double perovskite TaInBa2O6, lutetium-on-barium substitution (Lu_Ba), substitution level 1/8 / PBEsol (remark: doubtful: the result may have an error that comes from the set-up or the analysis) / average bond length at the dopant site (12 nearest neighbors) 2.806 Å
RuPtNiAl3 in P4mm, neutral Ni vacancy, 24-atom cell / SOGGA / D(E) averaged from about 0.4 eV below to about 0.4 eV above E_F 0.349 states/eV per atom
SnGe3 in C2, (100) surface, 4.2 Å film, hydrogen-capped / PBEsol / valence band maximum below the vacuum level 4.88 eV
rhombohedral CoLa2Ba in R3m / PBEsol / C13 11.11 GPa / C33 29.98 GPa / C44 7.83 GPa / Poisson's ratio (Hill) 0.319 / polycrystalline longitudinal elastic wave velocity v_l 2.421 km/s / polycrystalline transverse sound velocity 1.250 km/s